Simulation summary

h-MgO (P63/mmc, no. 194), -0.8% biaxial strain parallel to (11-20) / PBE / energy relative to the unstrained structure: 0.918 meV per atom / mean in-plane normal stress in the tension-positive convention: -1.468 GPa
Sn5Ge7 (C2), +3% biaxial strain in the (010) plane / MACE-MPA-0 (machine-learned potential) / energy relative to the unstrained structure: 7.366 meV per atom / mean in-plane normal stress in the tension-positive convention: 1.494 GPa
cubic Y2O3 (Ia-3, no. 206), -2% biaxial strain parallel to (001) / PET-OMAD-S (machine-learned potential) / energy relative to the unstrained structure: 8.047 meV per atom / mean in-plane normal stress in the tension-positive convention: -4.440 GPa
CoB (Pnma), +0.8% biaxial strain in the (001) plane / PET-MAD-S 1.6 (machine-learned potential) / energy relative to the unstrained structure: 1.481 meV per atom / mean in-plane normal stress in the tension-positive convention: 3.902 GPa
AlGa2As3 (P3m1, no. 156), -1.2% biaxial strain parallel to (0001) / GFN1-xTB (tight binding) / energy relative to the unstrained structure: 2.833 meV per atom / mean in-plane normal stress in the tension-positive convention: -1.672 GPa
Sn4PbTe5 (I4/mmm, no. 139), under uniaxial strain of +3% in the [100] direction, other dimensions fixed / rSCAN / energy relative to the unstrained structure: 7.421 meV per atom / uniaxial stress (tension positive): 2.288 GPa
C14 HfAl2 (P63/mmc), +0.8% biaxial strain in the (0001) plane / PET-MAD-S 1.6 (machine-learned potential) / energy relative to the unstrained structure: 1.750 meV per atom / mean in-plane normal stress in the tension-positive convention: 2.036 GPa
IrAl2 (P4/mmm), +3% biaxial strain in the (001) plane, other dimensions held / MACE-MPA-0 (machine-learned potential) / energy relative to the unstrained structure: 32.82 meV per atom / mean in-plane normal stress in the tension-positive convention: 9.502 GPa
CrTiO3 (R32, no. 155), +3% equibiaxial strain in (0001), other strain components zero / SevenNet-l3i5 (machine-learned potential) / energy relative to the unstrained structure: 23.04 meV per atom / mean in-plane normal stress in the tension-positive convention: 10.47 GPa
Ga2InN3 (Cm, no. 8), -1% biaxial strain parallel to (001) / PBEsol / energy relative to the unstrained structure: 2.585 meV per atom / mean in-plane normal stress in the tension-positive convention: -2.930 GPa
clinoenstatite (MgSiO3) (P21/c, no. 14), +1.6% biaxial strain parallel to (010) / rigid-ion Morse (force field) / energy relative to the unstrained structure: 3.239 meV per atom / mean in-plane normal stress in the tension-positive convention: 2.840 GPa
Pb2ZrTiO6 (I4mm), +1.5% biaxial strain in the (001) plane, other dimensions held / PBEsol / energy relative to the unstrained structure: 5.698 meV per atom / mean in-plane normal stress in the tension-positive convention: 4.821 GPa
BaTeF6 (Fdd2), -1% uniaxial strain along [010] / PBEsol / energy relative to the unstrained structure: 0.516 meV per atom / uniaxial stress (tension positive): -0.704 GPa
Ni4CoSi10 (Immm, no. 71), -3% biaxial strain parallel to (100) / GFN1-xTB (tight binding) / energy relative to the unstrained structure: 11.65 meV per atom / mean in-plane normal stress in the tension-positive convention: -4.103 GPa
wurtzite InN (P63mc), -4.5% biaxial strain in the (10-10) plane / PET-OMat-S (machine-learned potential) / energy relative to the unstrained structure: 43.22 meV per atom / mean in-plane normal stress in the tension-positive convention: -9.635 GPa
hexagonal BN, -1% biaxial strain parallel to (0001) / rVV10 / energy relative to the unstrained structure: 6.073 meV per atom / mean in-plane normal stress in the tension-positive convention: -10.87 GPa